| Formula | Space group | Case | Theory | Remark | Result |
|---|---|---|---|---|---|
| ordered Zr2.5Ti0.5Sn | No. 139 | +1.5% shear strain between [001] and [110] | HSE06 | - | density of states within about 0.2 eV of the Fermi level 0.819 states/eV per atom; energy relative to the unstrained cell 1.262 meV/atom; shear stress 1.260 GPa |
| InPO4 | No. 82 | - | r2SCAN | doubtful | hole mass (harmonic mean over directions) 4.328 m_e |
| PdGeS4 | No. 10 | - | optPBE-vdW | - | computed smallest direct gap 0.772 eV |
| Nb4VCN4 | No. 187 | - | HSE12s+SOC | - | computed band gap 0.0 eV |
| Pb2Si | No. 119 | - | HSE06 | - | lowest optical phonon at the zone centre (negative if imaginary) 16.93 cm⁻¹ |
| RbNaTeCl6 | No. 149 | -3.6% uniaxial strain along [1-100], other dimensions held | r2SCAN | - | computed smallest direct gap 3.415 eV |
| TaZrC | No. 156 | on the lattice of HfZrC | PBEsol | - | density of states within about 0.2 eV of the Fermi level 1.158 states/eV per atom; mean Fermi velocity 2.357 10⁵ m/s; Drude plasma energy (mean over directions) 3.974 eV; Drude plasma energy (in the basal plane) 3.925 eV; Drude plasma energy (along c) 4.071 eV; resistivity times mean free path, ρλ (mean over directions) 8.464 10⁻¹⁶ Ω m² |
| ordered Cs0.5Na0.5AgSe | No. 164 | - | PBEsol | - | lowest optical phonon at the zone centre (negative if imaginary) 47.15 cm⁻¹ |